Simulation summary

When the band of the bend of OH bonded to Si (mixed with the Si-O stretch of OH bonded to Si; one mode per cell) at the reacting site after the step O-HfCl3* + H2Se → O-HfCl2(SeH)* + HCl (earlier: HfCl4 binds at O-H and loses Cl as HCl) on α-cristobalite SiO2(101) with 4.9 single silanols per nm² (1.6 nm² cell) is calculated with r²SCAN+rVV10 (remark: not checked against measurements; the product may have lower forms), the out-of-plane IR intensity per cell is 3.5 km/mol. We ran rev-vdW-DF2 on the band of the antisymmetric Al-C stretch of CH3 bonded to Al (mixed with the rock of CH3 bonded to Al; the higher in wavenumber of 2 such; 2 modes per cell) at the reacting site after the step O-SiMe3* + Al2Me6 → O-Al2Me5* + SiMe4 (earlier: SiMe3(NMe2) binds at O-H and loses NMe2 as HNMe2) on hydroxylated α-Al2O3(0001), with 15.3 bridging OH per nm² (1.4 nm² cell) (remark: not checked against measurements; the product may have lower forms) and found that its out-of-plane IR intensity per cell is 3.6 km/mol. We ran rev-vdW-DF2 on the band of the symmetric Mo-N stretch of N bonded to two C and two Mo (mixed with the motion of the slab's own bonds; one mode per cell) at the reacting site before the step NMe2* → MeN=CH2* + H* (earlier: NMe2 is adsorbed alone) on bare Mo(110) surface (1.1 nm² per periodic cell) (remark: not checked against measurements) and found that its out-of-plane IR intensity per cell is 1.8 km/mol. We ran rev-vdW-DF2 on the band of the bend of OH bonded to Si (4 modes per cell) at the reacting site before the step O-H* + Hf(NMe2)4 → O-Hf(NMe2)3* + HNMe2 on β-Si$_{3}$N$_{4}$(0001) with OH and NH coverages of 6.0 and 6.0 nm⁻² (1.5 nm² per periodic cell) (remark: not checked against measurements) and found that its out-of-plane IR intensity per cell is 98 km/mol. When the band of the C-C stretch of CH bonded to two C (mixed with the bend of CH bonded to two C; the 3rd highest in wavenumber of 3 such; one mode per cell) at the reacting site after the step Si-H* + CoCp2 → Si-C5H5* + CoH(C5H5) on 2×1-reconstructed (100) face of silicon with one hydrogen atom chemisorbed on every dimer atom (1.2 nm² per periodic cell) is calculated with GGA-PBEsol (remark: not checked against measurements; the product may have lower forms), the out-of-plane IR intensity per cell is 0.0 km/mol. We ran rev-vdW-DF2 on the band of the C-O stretch of O bonded to C and Ru (the lower in wavenumber of 2 such; one mode per cell) at the reacting site after the step W(CO)6 → W(CO)5* + CO* on bare Ru(0001) surface (1.0 nm² per periodic cell) (remark: not checked against measurements; the product may have lower forms) and found that its out-of-plane IR intensity per cell is 2.4 km/mol. When the band of the scissor of CH2 bonded to C and Zn (one mode per cell) at the reacting site after the step O-H* + ZnEt2 → O-ZnEt* + C2H6 on amorphous InGaZnO$_{4}$ surface carrying 6.9 × 10¹⁴ OH/cm² (1.2 nm² per periodic cell) is calculated with r²SCAN+rVV10 (remark: not checked against measurements; one small patch, and a learned potential made the glass; noisy force constants; the product may have lower forms), the out-of-plane IR intensity per cell is 0.8 km/mol. When the band of the bend of SH bonded to Hf and Zn (the 4th highest in wavenumber of 4 such; one mode per cell) at the reacting site after the step S-H* + HfCl4 → S-HfCl3* + HCl on zincblende ZnS(110) surface with one H$_{2}$S adsorbed per surface Zn atom and 1/3 of the molecules dissociated to SH + H (1.2 nm² per periodic cell) is calculated with GGA-PBEsol (remark: not checked against measurements; the product may have lower forms; less sure, as it couples to atoms that were held), the out-of-plane IR intensity per cell is 0.8 km/mol. When the band of the O-H stretch of hydrogen-bonded OH bonded to two Hf (the highest in wavenumber of 3 such; one mode per cell) at the reacting site before the step O-H* + (O)2HfCl2* → (O)3HfCl* + HCl (earlier: HfCl4 binds at O-H and loses Cl as HCl, then the grafted group loses Cl as HCl to another O-H; one surface proton had also moved) on hydroxylated m-HfO$_{2}$(001) surface at a bridging OH coverage of 7.6 nm⁻² (1.1 nm² per periodic cell) is calculated with rev-vdW-DF2 (remark: not checked against measurements), the out-of-plane IR intensity per cell is 1.9 km/mol.